{"compound": "fluorinated (001) surface of monoclinic HfO2 with a bridging F coverage of 7.6 nm⁻²", "system": "surface Hf atom (bonded to 4 O and 2 F, and to O of the adsorbate; 1.0 Å below the adsorbate-free surface's top heavy atom) beside intact adsorbed HCOOH, coverage 0.95 × 10¹⁴ cm⁻²", "method": "r²SCAN on r²SCAN+rVV10 geometries", "remark": "one of several forms of this termination; the surface is metastable, as it has a lower form", "ground-state Bader charge of Hf [e]": 2.70, "final-state partial charge on Hf from Bader analysis, including the charge of the core hole [e]": 2.87}